Relaxed structures from a DFT study of the reaction Si2Cl6* → 2 SiCl3* on Si-terminated CoSi2(111) precovered with 3.4 (Cp) per nm²

They can include metastable forms and reference structures, such as a clean host or a free molecule. Learned potentials proposed many of the starting structures, and made any amorphous part.

A slab (C25Co48H25Si96), relaxed in rev-vdW-DF2 with the first 72 atoms held:
194
Lattice="13.1029 0 0 -6.5515 11.3475 0 0 0 30" pbc="T T F"
Si 4.368 0 6
Si 10.919 0 6
Si 1.092 1.891 6
Si 7.643 1.891 6
Si -2.184 3.783 6
Si 4.368 3.783 6
Si 1.092 5.674 6
Si 7.643 5.674 6
Si -2.184 7.565 6
Si 4.368 7.565 6
Si -5.46 9.456 6
Si 1.092 9.456 6
Co 2.184 0 6.772
Co 8.735 0 6.772
Co -1.092 1.891 6.772
Co 5.46 1.891 6.772
Co 2.184 3.783 6.772
Co 8.735 3.783 6.772
Co -1.092 5.674 6.772
Co 5.459 5.674 6.772
Co -4.368 7.565 6.772
Co 2.184 7.565 6.772
Co -1.092 9.456 6.772
Co 5.459 9.456 6.772
Si 0 0 7.544
Si 6.551 0 7.544
Si 3.276 1.891 7.544
Si 9.827 1.891 7.544
Si 0 3.783 7.544
Si 6.551 3.783 7.544
Si -3.276 5.674 7.544
Si 3.276 5.674 7.544
Si 0 7.565 7.544
Si 6.551 7.565 7.544
Si -3.276 9.456 7.544
Si 3.276 9.456 7.544
Si 2.184 0 9.088
Si 8.735 0 9.088
Si -1.092 1.891 9.088
Si 5.46 1.891 9.088
Si 2.184 3.783 9.088
Si 8.735 3.783 9.088
Si -1.092 5.674 9.088
Si 5.459 5.674 9.088
Si -4.368 7.565 9.088
Si 2.184 7.565 9.088
Si -1.092 9.456 9.088
Si 5.459 9.456 9.088
Co 0 0 9.861
Co 6.551 0 9.861
Co 3.276 1.891 9.861
Co 9.827 1.891 9.861
Co 0 3.783 9.861
Co 6.551 3.783 9.861
Co -3.276 5.674 9.861
Co 3.276 5.674 9.861
Co 0 7.565 9.861
Co 6.551 7.565 9.861
Co -3.276 9.456 9.861
Co 3.276 9.456 9.861
Si 4.368 0 10.633
Si 10.919 0 10.633
Si 1.092 1.891 10.633
Si 7.643 1.891 10.633
Si -2.184 3.783 10.633
Si 4.368 3.783 10.633
Si 1.092 5.674 10.633
Si 7.643 5.674 10.633
Si -2.184 7.565 10.633
Si 4.368 7.565 10.633
Si -5.46 9.456 10.633
Si 1.092 9.456 10.633
Si 6.51 0.002 12.167
Si 3.309 1.878 12.178
Si 9.849 1.881 12.171
Si -0.08 3.759 12.153
Si 6.476 3.783 12.166
Si -3.238 5.65 12.186
Si 3.332 5.68 12.175
Si -0.047 7.572 12.153
Si 6.473 7.572 12.172
Si -3.232 9.473 12.179
Si 3.338 9.473 12.186
Si 6.472 11.333 12.168
Co 1.036 1.865 12.889
Co 7.61 1.893 12.899
Co 1.06 5.668 12.85
Co 7.602 5.673 12.879
Co 1.088 9.459 12.866
Co 7.617 9.465 12.872
Co 4.393 0.01 13.115
Co -2.188 7.576 13.082
Co 10.924 0.029 13.198
Co 10.905 3.73 13.173
Co 4.361 3.766 13.167
Co 4.359 7.579 13.172
Si 2.108 3.777 13.433
Si 2.138 0 13.546
Si 8.681 0.005 13.53
Si 8.658 3.787 13.53
Si 2.132 7.556 13.503
Si 8.678 7.566 13.481
Si -1.042 5.661 13.671
Si 5.547 1.89 13.833
Si 5.523 5.686 13.778
Si -0.988 9.445 13.765
Si 5.54 9.464 13.795
Si -1.001 1.892 13.856
Si 1.424 5.683 15.138
Si 1.295 1.898 15.18
Si 7.839 1.898 15.221
Si 7.931 5.705 15.191
Si -5.147 9.423 15.165
Si 1.437 9.447 15.189
Si 4.858 3.802 15.449
Si -1.676 7.559 15.37
Si -1.708 11.288 15.38
Si 11.36 0.058 15.505
Si -1.759 3.686 15.481
Si 4.8 7.593 15.54
Co 2.633 3.743 15.553
Co 9.113 0.035 15.72
Co 9.081 3.778 15.725
Co -3.911 7.578 15.655
Co 2.582 7.581 15.681
Co -3.956 11.319 15.765
Co -0.739 5.615 15.9
Co 5.862 5.694 16.079
Co -0.63 9.402 16.133
Co 5.891 9.49 16.076
Co 5.803 1.84 16.326
Si 3.506 1.891 16.338
Si -2.963 5.662 16.422
Co -0.629 1.952 16.481
Si -2.916 9.43 16.549
Si 10.03 1.9 16.657
Si 3.51 5.643 16.677
Si 3.601 9.507 16.699
Si -6.004 11.292 16.663
Si 0.502 11.28 16.661
Si 7.047 3.831 16.807
Si 0.68 3.947 16.755
Si 0.546 7.436 16.803
Si 7.126 7.57 16.772
C 5.363 2.571 18.236
H 4.325 2.913 18.305
C 1.234 4.974 18.33
C 11.652 1.408 18.41
C 2.764 5.249 18.467
C 0.612 6.4 18.534
H 5.024 0.402 18.625
H 11.871 0.353 18.55
C 5.724 1.24 18.618
C 10.254 1.914 18.575
C 3.552 9.395 18.649
C -0.554 2.462 18.721
C 6.453 3.488 18.715
C 7.586 7.683 18.703
H 3.457 8.288 18.662
H 3.295 4.352 18.82
H -3.259 7.375 18.803
H 7.631 8.79 18.758
H -0.436 6.377 18.875
H 9.526 1.245 19.042
H 0.483 2.291 19.013
C 10.423 3.283 19.079
H 6.175 4.478 19.094
H 1.358 9.838 19.055
C -1.361 3.593 19.167
H 9.613 3.988 19.248
H 0.984 4.41 19.244
C 8.865 7.092 19.185
H 5.746 9.539 19.258
C 2.388 9.944 19.392
C 6.879 1.335 19.483
H -0.982 4.559 19.486
C 2.752 6.339 19.494
C 1.559 6.965 19.539
H 5.5 7.289 19.538
C 4.714 9.765 19.503
C 7.284 2.636 19.566
C 6.564 7.082 19.603
H 7.345 0.49 19.975
H 3.607 6.578 20.129
H 8.122 2.994 20.157
C 8.605 6.257 20.233
H 1.321 7.811 20.181
C 7.176 6.243 20.483
C 4.268 10.391 20.627
C 2.825 10.505 20.556
H 9.349 5.716 20.817
H 6.682 5.649 21.254
H 2.206 10.959 21.331
H 4.888 10.759 21.444
